Computed values

Crystal; System; Functional; Remark; Result
dissociation of adsorbed SiH2I2 into adsorbed SiH2I and I on Br-covered, Si-terminated tetragonal MoSi2(112) (6.5 Br nm⁻²); 1.24 nm² cell; harmonic transition-state theory on rev-vdW-DF2; "this method missed its lab check on clean surfaces' barriers; the surface itself rearranges; the layer has a lower arrangement that the search missed; the barrier may be too high, as the path starts above the reactants' lowest state; the layer rearranges into a higher form than its reference, and a lower one may exist"; "log10 of the forward rate constant in s⁻¹ (200 °C) -10.2; log10 of the forward rate constant in s⁻¹ (300 °C) -6.3; log10 of the forward rate constant in s⁻¹ (400 °C) -3.5"
the reaction Rh(cod)(Cp)* → Rh(cod)* + (Cp)* on Rh(111) precovered with 1.3 (Cp) per nm²; 1.57 nm² cell, cod: 1,5-cyclooctadiene; harmonic transition-state theory on RPBE//rev-vdW-DF2; "the path may rise further; only an estimate, as no saddle converged; may be too fast, as any rise to the separated fragments isn't counted; the reactant is unbound in this method, so this means little"; "log10 of the forward rate constant in s⁻¹ (200 °C) 8.0; log10 of the forward rate constant in s⁻¹ (300 °C) 8.8; log10 of the forward rate constant in s⁻¹ (400 °C) 9.4"
the reaction Co(CH2CHCH2)(CO)3* → Co(CH2CHCH2)(CO)2* + CO* on Si-terminated CoSi2(111) precovered with 5.4 CH3 per nm²; 1.49 nm² cell; harmonic transition-state theory on RPBE//rev-vdW-DF2; "the surface itself rearranges; only an estimate, as no saddle converged; may be too fast, as any rise to the separated fragments isn't counted; the reactant is unbound in this method, so this means little"; "log10 of the forward rate constant in s⁻¹ (200 °C) 0.1; log10 of the forward rate constant in s⁻¹ (300 °C) 2.4; log10 of the forward rate constant in s⁻¹ (400 °C) 4.0"
reaction Al(N(CH3)2)2(iPr-amd)* → Al(N(CH3)2)2* + iPr-amd* on Al/Cu-terminated η2-CuAl(001) (axes b < c < a); iPr-amd: N,N'-diisopropylacetamidinate; harmonic transition-state theory on RPBE//rev-vdW-DF2; DFT didn't follow the whole path; "log10 of the forward rate constant in s⁻¹ (200 °C) -7.5; log10 of the forward rate constant in s⁻¹ (300 °C) -4.2; log10 of the forward rate constant in s⁻¹ (400 °C) -1.8; log10 of the backward rate constant in s⁻¹ (300 °C, per site at unit coverages) -9.1; log10 of the reaction probability per collision from the gas (300 °C) -24.0"
H2O* dissociation to OH* and H* on the Ru(0001) surface at a Cp precoverage of 1.9 nm⁻²; 1.59 nm² cell; harmonic transition-state theory on r2SCAN+rVV10//rev-vdW-DF2; the same calculation in rev-vdW-DF2 missed its lab check on clean surfaces' barriers; "log10 of the forward rate constant in s⁻¹ (200 °C) 7.4; log10 of the forward rate constant in s⁻¹ (300 °C) 8.3; log10 of the forward rate constant in s⁻¹ (400 °C) 8.9; log10 of the backward rate constant in s⁻¹ (300 °C, per site at unit coverages) 2.6"
MoO2Cl2* dissociation to MoOCl2* + O* on CO/Mo(110) with 7.1 CO species/nm²; 1.12 nm² cell; harmonic transition-state theory on r2SCAN+rVV10//rev-vdW-DF2; "the same calculation in rev-vdW-DF2 missed its lab check on clean surfaces' barriers; it may split as it lands; may be too fast, as any rise to the separated fragments isn't counted"; "log10 of the forward rate constant in s⁻¹ (200 °C) 8.6; log10 of the forward rate constant in s⁻¹ (300 °C) 9.4; log10 of the forward rate constant in s⁻¹ (400 °C) 9.9"
reaction Hf(NH2)CpCl3* + H* → Hf(NH2)CpCl2* + HCl* on Hf/N-terminated HfN(100); -; harmonic transition-state theory on rev-vdW-DF2; "this method missed its lab check on barriers; a reactant or product has no intact minimum"; "log10 of the forward rate constant in s⁻¹ (200 °C, per site at unit coverages) -23.0; log10 of the forward rate constant in s⁻¹ (300 °C, per site at unit coverages) -16.7; log10 of the forward rate constant in s⁻¹ (400 °C, per site at unit coverages) -12.2"
the reaction HCOOH* → CHOH* + O* on Ir(111) precovered with 2.9 CH2CHCH2 per nm²; 1.03 nm² cell; harmonic transition-state theory on r2SCAN+rVV10//rev-vdW-DF2; the same calculation in rev-vdW-DF2 missed its lab check on clean surfaces' barriers; "log10 of the forward rate constant in s⁻¹ (200 °C) 1.9; log10 of the forward rate constant in s⁻¹ (300 °C) 3.6; log10 of the forward rate constant in s⁻¹ (400 °C) 4.8; log10 of the backward rate constant in s⁻¹ (300 °C, per site at unit coverages) 5.7"
CN* → C* + N* on Pt(111); -; harmonic transition-state theory on RPBE//rev-vdW-DF2; "the saddle has no imaginary mode on a rigid slab; a much lower path may exist"; "log10 of the forward rate constant in s⁻¹ (200 °C) -7.3; log10 of the forward rate constant in s⁻¹ (300 °C) -3.9; log10 of the forward rate constant in s⁻¹ (400 °C) -1.5; log10 of the backward rate constant in s⁻¹ (300 °C, per site at unit coverages) -2.2"
Ru(CO)5* → Ru(CO)4* + CO* on RuAl(100) with Al termination and a CH3 precoverage of 6.2 per nm²; 1.61 nm² cell; harmonic transition-state theory on RPBE//rev-vdW-DF2; "may be too fast, as any rise to the separated fragments isn't counted; the reactant is unbound in this method, so this means little"; "log10 of the forward rate constant in s⁻¹ (200 °C) 0.3; log10 of the forward rate constant in s⁻¹ (300 °C) 2.5; log10 of the forward rate constant in s⁻¹ (400 °C) 4.1"
cleavage of oxygen from surface-bound CH3CCHC(CH3)O, with CH3CCHCCH3 and O both staying adsorbed, on NiAl(100) terminated by aluminum; -; harmonic transition-state theory on r2SCAN+rVV10//rev-vdW-DF2; "the same calculation in rev-vdW-DF2 missed its lab check on barriers; a lower path, on which other bonds change too, may exist"; "log10 of the forward rate constant in s⁻¹ (200 °C) 8.2; log10 of the forward rate constant in s⁻¹ (300 °C) 9.0; log10 of the forward rate constant in s⁻¹ (400 °C) 9.6; log10 of the backward rate constant in s⁻¹ (300 °C, per site at unit coverages) -3.3"
the reaction AlH3(N(CH3)3)* → AlH2(N(CH3)3)* + H* on Al-terminated D023-ZrAl3(110); -; harmonic transition-state theory on optB88-vdW//rev-vdW-DF2; "the same calculation in rev-vdW-DF2 missed its lab check on barriers; only an estimate, as no saddle converged"; "log10 of the forward rate constant in s⁻¹ (200 °C) 11.9; log10 of the forward rate constant in s⁻¹ (300 °C) 12.0; log10 of the forward rate constant in s⁻¹ (400 °C) 12.1; log10 of the backward rate constant in s⁻¹ (300 °C, per site at unit coverages) 11.4; log10 of the reaction probability per collision from the gas (300 °C) 0.0"